crystal & case & functional & remark & result \\
\hline
SiO2(101) (α-cristobalite, 4.9 single silanols/nm²) & band of the C-C stretch of CH2 bonded to C and Si (mixed with the rock of CH3 bonded to C; C-C stretch of CH3 bonded to C; the lower in wavenumber of 2 such; one mode per cell) at the reacting site after the step O-H* + Si(nPr)(OMe)3 → O-Si(nPr)(OMe)2* + MeOH, 1.6 nm² cell & r²SCAN+rVV10 & the product may have lower forms & mean length of the stretching bonds 1.538 Å; Cartesian force constant between the bond's two atoms (along the bond) 16.3 eV/Å²; share of the named motion in the band 24 % \\
(001) face of silicon (2×1 structure, rest of the surface covered with H) & band of the Si-H stretch of SiH bonded to Ge and two Si (one mode per cell) at the reacting site after the step Cl* + H* → HCl(g) (with one atom from each of two neighbouring top atoms that aren't dimerised (SiH-Cl and GeH-H); each site atom also has an outer H), 2.4 nm² cell & rev-vdW-DF2 & the product may have lower forms & mean length of the stretching bonds 1.505 Å \\